Compound; Symmetry; Case; Theory; Remark; Result
AuPt4Ba2Ge3; P-4m2, no. 115; -; r2SCAN; -; "field gradient Vzz (Au) 8.02 ×10²¹ V/m²; field gradient's asymmetry (Au) 0.00"
ferroelectric NbLiO3; R3c, no. 161; Nb-on-Li antisite (Nb_{Li}), in the growth that favours it most; r2SCAN with HSE06 band edges; further charges may be stable; formation energy with Fermi level in mid gap -4.63 eV